Calculated properties

formula	system	functional	remark	E_b relative to isolated H and F atoms (positive if bound), charge state q = +2 before and after binding [eV]	E_b relative to isolated H and F atoms (positive if bound), charge state q = +1 before and after binding [eV]	E_b relative to isolated H and F atoms (positive if bound), charge state q = 0 before and after binding [eV]	binding energy (positive if bound) relative to a free H atom and a free F atom (Fermi level at the VBM of monoclinic HfO2) [eV]	binding energy (positive if bound) relative to a free H atom and a free F atom (Fermi level at mid-gap of monoclinic HfO2) [eV]	binding energy (positive if bound) relative to a free H atom and a free F atom (Fermi level at the CBM of monoclinic HfO2) [eV]
O vacancy with added H and F near the interface of monoclinic HfO2(001) on amorphous SiO2	0.7 Å into the monoclinic HfO2 from interface 1	r2SCAN	one site in one model; not checked against measurements	8.40	7.23	9.74	8.40	8.40	9.74